According to DD-r2SCANH, ZnCu2SiS2Se2 (space group Fmm2) (biaxially strained by -3% in the (001) plane, cell otherwise fixed) has a computed energy gap of 2.45 eV. At the GW (G0W0@HSE06) level, Cd3STe2 (space group Imm2) shows a computed energy gap of 1.72 eV.